RhAsO₄ (space group Cmmm) by HSE06 (remark: doubtful) -> calculated electronic band gap 1.03 eV
La2SeSF2 (space group Imm2) by DD-r2SCANH+SOC -> calculated electronic band gap 2.82 eV
α-Bi₂O₃ (space group P2₁/c), ε_biax = +0.8% in the (001) plane by HSE06 -> calculated electronic band gap 3.38 eV; vs lab value: unstrained Bi2O3 (P21/c): band gap = 2.9 eV
Si₃C (space group P6₃mc) by HISS -> calculated electronic band gap 0.00 eV
Zn₂PdCa₂ (space group Immm) by HSE06 -> calculated electronic band gap 0.00 eV
Ba2TlInSb2 (space group Cm) by HISS+SOC -> calculated electronic band gap 0.65 eV
InB3AsPSb2 (space group P1) by AM05 (remark: doubtful: the gap is so narrow that the bands may be crossed or inverted) -> calculated electronic band gap 0.11 eV
3R-WS₂, ε_biax = -1.2% in the (0001) plane by HLE16 -> calculated electronic band gap 1.47 eV; vs lab value: unstrained WS2 (3R, R3m): optical gap = 2.07 eV
GaZn₂Nb (space group P4/mmm), -0.75% axial strain in the [100] direction by HSE06 -> calculated electronic band gap 0.00 eV
Al2SbAs (space group P4/mmm) by HSE03 -> calculated electronic band gap 0.00 eV
Ti7In (space group Fm-3m) by LDA -> calculated electronic band gap 0.00 eV
ZnCo₄La₂Ge₃ (space group P4̄m2) by PBEsol -> calculated electronic band gap 0.00 eV